Simulation summary

At the GGA-PBE level, wurtzite HgTe (space group P6_3mc) (cell parameters taken from CdTe) (remark: doubtful) shows a Voigt–Reuss–Hill shear modulus of 15.30 GPa, a modulus of elasticity (Hill average) of 40.94 GPa, a c33 of 69.22 GPa, a c44 of 12.97 GPa, a S-wave velocity of the polycrystalline material of 1.419 km s⁻¹ and an elastic Debye temperature θD of 143.8 K. When unstrained HgTe (F-43m) is measured, the shear modulus is 14.6 GPa (290 K, Hill average from single-crystal stiffnesses) and the Young's modulus is 39.4 GPa (290 K, Hill average from single-crystal stiffnesses). When unstrained HgTe (sphalerite, F-43m) is measured, the Debye temperature is 142 K (0 K).

According to GGA-PBEsol, cubic Sc3AlN4 (space group Pm-3m) has a Voigt–Reuss–Hill shear modulus of 169.1 GPa, a modulus of elasticity (Hill average) of 403.0 GPa, a c11 of 420.0 GPa, a c12 of 116.8 GPa and a c44 of 181.9 GPa.